DFT results

PBEsol run on SiGeO4 (Cmmm), -2.25% biaxial strain in the (001) plane, other dimensions held finished: energy difference ΔE with respect to the unstrained lattice = 17.25 meV atom⁻¹, mean biaxial stress (tension positive) = -14.49 GPa
PBEsol run on ScGa2Al3N6 (Cm, No. 8) finished: ΔE_f = -1.24 eV per atom
PBEsol run on CsRbMnH6 (F-43m, No. 216) finished: ΔE_f = -0.11 eV per atom
PBE+D3(BJ) run on NiBr2 (R-3m, No. 166), biaxially strained by +1.6% in the (0001) plane finished: ε_zz (z normal to the (0001) plane) = -1.022 %
GLLB-SC run on Al3As2PO12 (C2, No. 5), uniaxial strain ε = +1.6% along [001] finished: computed lowest direct bandgap = 7.295 eV
PBEsol run on MgPbZn4S6 (R3m) finished: V/N = 22.2 Å³ per atom
r2SCAN run on YbZrWO6 (P4mm, No. 99) finished: electronic density of states near the Fermi level (within about 0.2 eV) = 0.651 states/eV per atom
mBJ run on Li3SnC2 (Imm2, No. 44) finished: computed lowest direct bandgap = 0.946 eV